Calculated properties

Tl2Hg3Te4 (C2/c, No. 15) by B3LYP (remark: it relaxed far from the starting structure) => formation energy -0.25 eV per atom
TlCr5Se8 (C2/m, No. 12) by OFR2 => formation energy -0.67 eV per atom
ZrAu2 (I4/mmm, No. 139) by PBEsol => formation energy -0.64 eV per atom
GdAlO3 perovskite (Pnma) by optB88-vdW => formation energy -3.60 eV per atom [measured: formation enthalpy -1785 kJ/mol (perovskite, 298 K)]
Laves phase RbBi2 by optB86b-vdW => formation energy -0.39 eV per atom
K2ZnSn2Se6 (P4/ncc) by PBE+D3 => formation energy -0.71 eV per atom
D019 Mg3Cd by SCAN => formation energy -0.13 eV per atom [measured: formation enthalpy -22 kJ/mol for Mg3Cd (D019)]
KV4O10 (Cmcm, No. 63) by HSE06 => formation energy -2.41 eV per atom